[r2SCAN] SiC (F-43m), in biaxial tension in (111), equal strains in the plane, free along its normal: in-plane normal stress σ_[11̄0] at σ_max (+ for tension) = 47.8 GPa, in-plane normal stress σ ⊥ [11̄0] at σ_max (+ for tension) = 47.8 GPa, minimum Si–C distance at maximum stress among atoms that are neighbors in the unstrained crystal = 1.86 Å, longest Si-C distance at maximum stress among pairs that are neighbours in the undeformed lattice = 2.21 Å
[r2SCAN] Al3Sc (Pm-3m), L12 structure, in uniaxial strain normal to (111), lateral lattice held: in-plane normal stress σ_[11̄0] at σ_max (+ for tension) = 3.44 GPa, in-plane normal stress σ ⊥ [11̄0] at σ_max (+ for tension) = 3.44 GPa, d_min(Al–Al) at peak stress (neighbor pairs of the unstrained lattice) = 2.89 Å, largest separation of initially neighboring aluminum atoms at the highest stress reached = 3.24 Å, minimum Al–Sc distance at maximum stress among atoms that are neighbors in the unstrained crystal = 2.89 Å, longest Al-Sc distance at maximum stress among pairs that are neighbours in the undeformed lattice = 3.24 Å